Computed values

compound, space group, system, theory, remark, result
surface-hydroxylated (0001) α-Al2O3 (areal density of bridging OH = 15.3 nm⁻²), -, "surface O atom (bonded to H and 2 Al, and to Hf of the adsorbate; 0.1 Å above the adsorbate-free surface's top heavy atom; one of 2 alike) beside the adsorbed product of the step O-H* + Hf(OMe)4 → O-Hf(OMe)3* + MeOH, at a coverage of 0.73/nm²", r2SCAN on r2SCAN+rVV10 geometries, the product may have lower forms, "Q_Bader of O (ground state) -1.45 e; Bader charge on core-ionised O, counting the hole's positive charge -0.90 e; CLS_max − CLS_min for O 1s over like atoms (initial state) 0.07 eV"
α-quartz silicon(IV) oxide, -, "Hf atom occupying a Si lattice site next to an interstitial F atom, charge -1, atom: O with 1 Si at 1.58 Å and 1 Hf at 1.97 Å, 2.0 Å from the defect", r²SCAN, -, QTAIM atomic charge of O in the ground state -1.46 e; O Bader charge variation ΔQ with respect to the perfect lattice 0.16 e
monoclinic HfO2, P21/c, "Li on Hf's site, charge -3", r²SCAN, -, "O Bader charge (one atom, 2.6 Å from the defect center) -1.32 e; Hf Bader charge (one atom, 3.0 Å from the defect center) 2.62 e; average Bader charge of 2 Hf atoms 3.4 Å from the defect center 2.62 e; average Bader charge of 3 Hf atoms 3.5 Å from the defect center 2.65 e; O Bader charge (one atom, 3.6 Å from the defect center) -1.30 e; O Bader charge (one atom, 3.7 Å from the defect center) -1.30 e"